Simulation summary

1. antipolar Pbca HfO$_2$ (010) slab in vacuum (6 cation layers), indexed on a 10.0 × 5.2 × 5.0 Å cell, with 2 H2O taken up on each face per 50 Å² cell: r2SCAN+rVV10 (remark: not checked against measurements; sensitive to the arrangement of H; the k-mesh can miss a band edge) EA (bulk band edge, mean of both faces) 2.29 eV
2. a free-standing (010) film of 6 cation layers cut from polar orthorhombic (Pca21) Hf0.5Zr0.5O2, polar axis c, Hf and Zr in alternate planes, with 2 × (O replaced by NH) on each face per 27 Å² cell: HSE06 on r2SCAN+rVV10 geometries (remark: not checked against measurements; sensitive to the arrangement of H; the k-mesh can miss a band edge) EA (bulk band edge, mean of both faces) 1.19 eV
3. vacuum-separated ZrO$_2$ (011) slab containing 8 cation layers and constructed from the monoclinic structure (space group P21/c), at -1.5% biaxial strain, bare: one-shot HSE06 on r2SCAN+rVV10 orbitals and geometries (remark: not checked against measurements; the k-mesh can miss a band edge) EA (bulk band edge, mean of both faces) 2.56 eV